Simulation summary

tetragonal Ca3ZrHf2O9 in P4/mmm, no. 123 was studied in PBEsol, where its volume equals 13.6 Å³ per atom.